Calculated properties

r2SCAN with a full core hole run on reduced-density amorphous InGaZnO4 (ρ = 4.75 g cm⁻³), O atom (neighbours Ga at 1.85 Å (which has 4 O), Zn at 1.99 Å (4 O), In at 2.07 Å (5 O)), quenched structure 4, no defects, broadening of 1 eV, energy axis shifted so the ZnO peak matches experiment (remark: such values missed their lab check; a learned potential made the glass) finished: O K-edge absorption threshold (taken at a cross-section of 0.25 Mb) = 531.71 eV, center of mass of the O K-edge XAS spectrum between 528 and 548 eV = 538.64 eV, position of the 1st of 3 absorption peaks at the O K edge = 533.4 eV, E_peak (O K-edge XAS, 2nd of 3 peaks) = 535.9 eV, photon energy at the 3rd of 3 O K-edge absorption maxima = 539.3 eV